{"compound": "AlHf4P", "space_group": "I422, No. 97", "system": "(100) surface plane, 9.8 Å slab", "method": "HISS", "remark": "doubtful: it includes the strain energy of another functional's geometry", "E_surf [J m-2]": 2.6}
{"compound": "In2N4ScY", "space_group": "P21/m, No. 11", "system": "(010) surface plane, 6.6 Å slab", "method": "r2SCAN+SOC", "remark": "doubtful: it includes the strain energy of another functional's geometry", "E_surf [J m-2]": 2.0}